Computed values

IrSnTe₄ (P2/m); r2SCAN+D3(BJ); theoretical bandgap: 0.0 eV
GaAl₂P₂As (P3m1); PBEsol; formation energy: -0.5 eV per atom
Rb₂Au₂SeS₅ (C2); BLYP; formation energy: -0.6 eV per atom
In₅AlP₅As (P3m1), on the lattice of In5AlP5Sb; r2SCAN; avg. NN distance r_NN: 2.546 Å; average distance from the As site to its 4 nearest neighbors: 2.632 Å
CaHfPb₂O₆ (F4̄3m); SCAN; theoretical smallest direct gap: 2.946 eV
PtNiF2 (R-3m), +3.6% biaxial strain in the (0001) plane, other dimensions held; LDA; N(E) within ~0.2 eV of E_F: 1.014 states/eV per atom; average Fermi velocity: 2.034 10⁵ m/s; degree of spin polarisation around E_F: 4.50 %; largest on-site spin moment: 1.585 Bohr magnetons
Sr₂HgGe (Pm3̄m); r2SCAN; atomic volume: 30 Å^3/atom
Cd6S2SeTe3 (P3m1); PET-OMat-S (machine-learned potential); elastic tensor component C44: 11.79 GPa; Poisson's ratio from the Hill-averaged bulk and shear moduli: 0.344; speed of sound (longitudinal, polycrystalline): 3.352 km/s; transverse sound velocity v_t of the polycrystalline aggregate: 1.636 km/s; θ_D from elastic constants: 172.9 K